Computed values

- Be2Li10O7 (space group #2): PBE calculated least direct gap 5.07 eV
- NiCdO2 (space group #166): r²SCAN+U largest atomic moment 1.70 μB, magnetisation 0.00 T, lead of parallel spins over the best other order -5 meV per magnetic atom
- LiRbTe (space group #129): PBE volume 33.0 Å³/atom
- sulvanite-type NbCu3Se4: HSE06 magnetic moment 0.00 μB/atom
- Mn3Pd4Pb (space group P4/mmm): r²SCAN formation energy -0.40 eV/atom
- Cd2BaP2 (space group #164): r²SCAN+rVV10 formation energy -0.76 eV/atom
- VNdGe3 (space group #194): r²SCAN (remark: 4f moments left out) magnetic moment 0.00 μB/atom
- WOsLiO6 (space group #113): a study of an altermagnet's splitting in HSE06 (with r²SCAN's k-mesh correction) mean altermagnetic splitting in HSE06 0.170 eV